First-principles data

compound & symmetry & case & method & remark & result \\
\hline
MnNiCl$_{4}$ & Cmmm & - & DFT-PBE & - & cell volume per atom 21 A^3/atom \\
Pb$_{3}$F$_{5}$I & Cmc2$_{1}$ & +2.4% shear strain between [010] and [100] & DFT-r2SCAN & doubtful & CBM effective mass 0.91 mₑ \\
HfNbNO$_{3}$ & P2$_{1}$ & -0.5% biaxial strain in the (001) plane & DFT-r2SCAN & - & longest Nb–X distance (X = first-shell neighbor) 2.217 Å; perpendicular strain ε$_{⊥}$ along the (001) normal 0.379 % \\
InGaO$_{3}$ & R-3 & +1% biaxial strain in the (0001) plane & DFT-PBE & - & perpendicular strain ε$_{⊥}$ along the (0001) normal -0.805 % \\